Calculations on polar orthorhombic (Pca21) Hf0.5Zr0.5O2 with Sc on 6.25% of the cation sites and compensating vacancies on 1.56% of the O sites (clamped to the polar phase's (111) plane at +3% biaxial strain, in its own lowest orientation, one quasi-random Hf15Zr15Sc2O63 cell) with HSE06 on r2SCAN+rVV10 geometries (remark: not checked against measurements) yield an energy relative to the polar orthorhombic Pca2_1 film of 0.0 meV per formula unit.

Calculations on polar orthorhombic (Pca21) HfO2 with Al on 6.25% of the cation sites and compensating vacancies on 1.56% of the O sites (clamped to the polar phase's (001) plane at +1% biaxial strain, in its own lowest orientation, one quasi-random Hf30Al2O63 cell) with r2SCAN meta-GGA (remark: not checked against measurements) yield an energy relative to the polar orthorhombic Pca2_1 film of -5.2 meV per formula unit.

Calculations on polar orthorhombic (Pca21) ZrO2 with Ti on 6.25% of the cation sites (clamped to the polar phase's (111) plane at -1% biaxial strain, in its own lowest orientation, one quasi-random Zr30Ti2O64 cell) with DFT (PBEsol) (remark: not checked against measurements) yield an energy relative to the polar orthorhombic Pca2_1 film of 0.0 meV per formula unit.

With HSE06 on r2SCAN+rVV10 geometries, we obtain for monoclinic HfO₂, space group P21/c (in-plane lattice fixed to the polar phase's (001) plane at -2% biaxial strain, most stable orientation of this phase) (remark: not checked against measurements) an energy relative to the polar orthorhombic Pca2_1 film of -56.7 meV per formula unit.